Formula  Symmetry  System  Method  Result
Mg3Al2N4  C2/c, no. 15  -  r²SCAN+rVV10  magnetization M 0.00 μ_B/atom
As2TeO8  P4_1, no. 76  -  r²SCAN+rVV10  ΔEf -1.14 eV per atom
Pb2Re2O9  C2/c, no. 15  -  HSE06  calculated Eg (direct) 4.02 eV; calculated band gap including spin-orbit coupling 3.83 eV
Pb4Te2SeS  R-3m, no. 166  temperature: 300, bands: hse06, carriers: electrons, doping: 19  phonons at Γ and the response to a field (r²SCAN+rVV10)  low-frequency dielectric constant used as input to AMSET 314.5; effective polar phonon frequency in energy units 18 meV
Gd2Mn2Ni5Cu3  P2/m  -  r2SCAN  magnetization M 0.48 μ_B/atom
La2RhIrB2  P2_1, no. 4  -  r2SCAN  magnetization M 0.00 μ_B/atom
NaInSn2Sb4  I-4, no. 82  -  r2SCAN  bulk modulus 35 GPa
Nb3TeBr3Cl4  P3m1  -  r²SCAN+rVV10  bulk modulus 26 GPa
Zr3NbO3NS4  P2_1, no. 4  -  r2SCAN  density 5.03 g/cm^3; atomisation energy per atom 6.39 eV per atom
TlHg2Cl5  P2_1/m, no. 11  (012) facet  r²SCAN+rVV10  γ_surf 0.22 J m⁻²
WMoO4  P2_1, no. 4  -  HSE06  density 8.71 g/cm^3; energy relative to competing phases 20 meV atom⁻¹
Cs2Te2S  Pnma  -  r2SCAN  r2SCAN electronic dielectric constant 5.62
Zr4N3H  Pm-3m, no. 221  -  anisotropic Eliashberg theory in r²SCAN  anisotropic Eliashberg Tc (r2SCAN) 11.9 K
MnBeB3  Cm, no. 8  -  r2SCAN  average volume per atom 7.6 Å^3/atom
ZrN  P6_3/mmc, no. 194  spin-orbit: if heavy  r2SCAN  electrical resistivity of a square nanowire 8 nm wide at 300 K (r2SCAN, with any SOC correction) 35.9 micro-ohm cm
Li2LaGaS4  I-42m, no. 121  (100) facet  r2SCAN  γ_surf 0.54 J m⁻²
ZnSiAs2  P-42c, no. 112  start: r²SCAN, carriers: holes  G0W0@r²SCAN, with spin-orbit coupling where it matters, averaged at 300 K, over all directions  average effective mass of holes in one-shot GW 0.35 m₀
Ti2Nb2In  I4/mmm, no. 139  -  isotropic Eliashberg theory in r²SCAN  superconducting critical temperature Tc from the isotropic Eliashberg equations 2.6 K
LuCo2Si2  P4/nmm, no. 129  -  r2SCAN  Drude plasma frequency calculated with r2SCAN 3.77 eV; electrical resistivity of a square nanowire 8 nm wide at 300 K (r2SCAN) 51.1 micro-ohm cm; electrical resistivity due to phonon scattering at 77 K, calculated with Ziman's formula and the r2SCAN functional 8.19 micro-ohm cm; r2SCAN Drude scattering time τ at 300 K 6.6 fs; r2SCAN relative temperature coefficient of the electron-phonon resistivity, d(ln ρ)/dT, at 300 K 0.370 % per K; maximum-to-minimum directional resistivity ratio 2.88
BaGa4Te7  Pmn2_1, no. 31  -  r2SCAN  calculated band gap 1.45 eV
PtSnO4  Pnma, no. 62  -  r2SCAN  average volume per atom 13.1 Å^3/atom
orthorhombic ZnGeN2  -  -  PBEsol, with the gap widened to HSE06's  electronic part of the relative permittivity after widening the bandgap to that of HSE06 5.2; static dielectric constant with the band gap corrected to the HSE06 value 10.0
Y3AlGeSi4  I4_1md, no. 109  -  r2SCAN  ΔEf -0.57 eV per atom
Ti2GeO6  Pbcn  (310) surface  r2SCAN  γ_surf 1.15 J m⁻²